Computed values

RuCrTa2 [P4/mmm] by BEEF-vdW => volume 15.4 Å³ per atom